Calculated properties

WC gives a (101)-oriented film of scandium antimonide (Sc2Sb) (roughly 7 Å in thickness, outermost Sc sites occupied by Lu) a computed band gap of 0.00 eV.